Simulation summary

Calculations on a Ga atom (bonded to 5 O; 3.43 Å from the defect) at interstitial H (charge -1; as H on metal; nearest metals In at 1.9 Å, In at 2.0 Å, Ga at 2.6 Å, In at 2.9 Å and Ga at 3.4 Å) in amorphous In-Ga mixed oxide with a molar In-to-Ga ratio of 1:1 with r2SCAN meta-GGA (remark: not checked against measurements; a learned potential made the glass; usually not the lowest form at this charge; includes a lasting rearrangement of the glass; without the cell's charged background, about 0.2 eV higher per unit of positive charge; with the core hole its sign may differ) yield a Ga 1s XPS binding energy shift (initial-state approximation) referenced to the mean of all Ga sites in the defect-free film of -0.03 eV and an initial-state gallium 1s core-electron binding energy minus that of the same atom without the defect of 0.00 eV.

With r2SCAN meta-GGA, we obtain for a Ga atom (bonded to 5 O; 3.93 Å from the defect) at an O vacancy (charge 0; the missing O was bonded to 2 In and 1 Ga; nearest metals In at 1.4 Å, Ga at 1.7 Å, In at 2.2 Å, Ga at 3.7 Å and Ga at 3.7 Å) in amorphous-phase InGaZnO₄ (remark: not checked against measurements; a learned potential made the glass; with the core hole its sign may differ) a Ga 1s XPS binding energy shift (initial-state approximation) referenced to the mean of all Ga sites in the defect-free film of 0.14 eV and an initial-state gallium 1s core-electron binding energy minus that of the same atom without the defect of 0.10 eV.

With r2SCAN meta-GGA, we obtain for a Ga atom (bonded to 4 O; 3.90 Å from the defect) at an O vacancy (charge 0; the missing O was bonded to 4 Ga; nearest metals Ga at 1.5 Å, Ga at 1.8 Å, Ga at 2.3 Å, Ga at 2.3 Å and Ga at 3.4 Å) in amorphous-phase Ga₂O₃ (remark: not checked against measurements; a learned potential made the glass; with the core hole its sign may differ) a Ga 1s XPS binding energy shift (initial-state approximation) referenced to the mean of all Ga sites in the defect-free film of 0.18 eV and an initial-state gallium 1s core-electron binding energy minus that of the same atom without the defect of 0.07 eV.

With r2SCAN meta-GGA, we obtain for a Ga atom (bonded to 4 O; 3.87 Å from the defect) (the higher in shift of 2 such) at an O vacancy holding one H (charge -1; as H on metal; the missing O was bonded to 3 Ga; nearest metals Ga at 1.6 Å, Ga at 1.8 Å, Ga at 2.1 Å, Ga at 3.4 Å and Ga at 3.4 Å) in amorphous Ga-Zn mixed oxide with a molar Ga-to-Zn ratio of 5:1 (remark: not checked against measurements; a learned potential made the glass; metals trap two of the electrons, and in HSE06 such forms are almost never as stable as charge +1; without the cell's charged background, about 0.2 eV higher per unit of positive charge; with the core hole its sign may differ) a Ga 1s XPS binding energy shift (initial-state approximation) referenced to the mean of all Ga sites in the defect-free film of 0.30 eV and an initial-state gallium 1s core-electron binding energy minus that of the same atom without the defect of -0.01 eV.

With r2SCAN meta-GGA, we obtain for a Ga atom (neighbours O at 1.79, 1.89, 1.95, 2.04 and 2.18 Å; nearest metal Ga at 2.96 Å; 2.4 Å from the defect) at interstitial H (charge +1; as a hydroxyl; nearest metals Ga at 2.4 Å, Ga at 2.5 Å, Ga at 2.6 Å, Ga at 2.6 Å and In at 2.7 Å) in a-InGaZnO (In:Ga:Zn = 1:4:1) (remark: not checked against measurements; a learned potential made the glass; without the cell's charged background, about 0.2 eV higher per unit of positive charge; with the core hole its sign may differ) a Ga 1s XPS binding energy shift (initial-state approximation) referenced to the mean of all Ga sites in the defect-free film of 0.40 eV and an initial-state gallium 1s core-electron binding energy minus that of the same atom without the defect of 0.36 eV.

Calculations on a Ga atom (bonded to 4 O; 3.42 Å from the defect) at an O vacancy (charge 0; the missing O was bonded to 1 In, 1 Ga and 2 Zn; nearest metals Ga at 1.4 Å, Zn at 1.4 Å, In at 2.5 Å, Zn at 2.7 Å and Zn at 3.4 Å) in amorphous In-Ga-Zn oxide (In:Ga:Zn = 1:3:2) with r2SCAN meta-GGA (remark: not checked against measurements; a learned potential made the glass; with the core hole its sign may differ) yield a Ga 1s XPS binding energy shift (initial-state approximation) referenced to the mean of all Ga sites in the defect-free film of 0.10 eV and an initial-state gallium 1s core-electron binding energy minus that of the same atom without the defect of -0.09 eV.

With r2SCAN meta-GGA, we obtain for a Ga atom (bonded to 4 O; 2.40 Å from the defect) at interstitial H (charge +1; as a hydroxyl; nearest metals Ga at 2.4 Å, Ga at 2.7 Å, In at 2.8 Å, Ga at 3.1 Å and Ga at 3.4 Å) in a-InGaZnO (In:Ga:Zn = 3:2:1) (remark: not checked against measurements; a learned potential made the glass; without the cell's charged background, about 0.2 eV higher per unit of positive charge; with the core hole its sign may differ) a Ga 1s XPS binding energy shift (initial-state approximation) referenced to the mean of all Ga sites in the defect-free film of 0.10 eV and an initial-state gallium 1s core-electron binding energy minus that of the same atom without the defect of 0.14 eV.

With r2SCAN meta-GGA, we obtain for a Ga atom (bonded to 5 O; 2.43 Å from the defect) at an O vacancy holding two H (charge +2; as one H on metal and a hydroxyl; the missing O was bonded to 2 In and 1 Ga; nearest metals In at 2.1 Å, In at 2.4 Å, Ga at 2.4 Å, Ga at 3.2 Å and Zn at 3.5 Å) in a-InGaZnO (In:Ga:Zn = 3:1:2) (remark: not checked against measurements; a learned potential made the glass; without the cell's charged background, about 0.2 eV higher per unit of positive charge; with the core hole its sign may differ) a Ga 1s XPS binding energy shift (initial-state approximation) referenced to the mean of all Ga sites in the defect-free film of 0.15 eV and an initial-state gallium 1s core-electron binding energy minus that of the same atom without the defect of 0.29 eV.

Calculations on a Ga atom (bonded to 4 O; 2.74 Å from the defect) at an O vacancy (charge +2; the missing O was bonded to 1 In, 1 Ga and 1 Zn; nearest metals In at 2.3 Å, Zn at 2.5 Å, Ga at 2.7 Å, In at 3.4 Å and In at 3.5 Å) in amorphous In-Ga-Zn oxide (In:Ga:Zn = 1:1:4) with r2SCAN meta-GGA (remark: not checked against measurements; a learned potential made the glass; without the cell's charged background, about 0.2 eV higher per unit of positive charge; with the core hole its sign may differ) yield a Ga 1s XPS binding energy shift (initial-state approximation) referenced to the mean of all Ga sites in the defect-free film of 0.40 eV and an initial-state gallium 1s core-electron binding energy minus that of the same atom without the defect of 0.33 eV.

With r2SCAN meta-GGA, we obtain for a Ga atom (bonded to 4 O; 3.33 Å from the defect) at an O vacancy holding one H (charge -1; as H on metal; the missing O was bonded to 2 Ga and 1 Zn; nearest metals Ga at 1.3 Å, Ga at 2.0 Å, Zn at 2.1 Å, Ga at 3.1 Å and Ga at 3.3 Å) in amorphous Ga-Zn mixed oxide with a molar Ga-to-Zn ratio of 2:1 (remark: not checked against measurements; a learned potential made the glass; metals trap two of the electrons, and in HSE06 such forms are almost never as stable as charge +1; without the cell's charged background, about 0.2 eV higher per unit of positive charge; with the core hole its sign may differ) a Ga 1s XPS binding energy shift (initial-state approximation) referenced to the mean of all Ga sites in the defect-free film of -0.20 eV and an initial-state gallium 1s core-electron binding energy minus that of the same atom without the defect of -0.03 eV.